1. hexagonal KIrTe$_{2}$ in P6$_{3}$/mmc, #194: DFT-HSE06 mean electron effective mass 0.27 m_e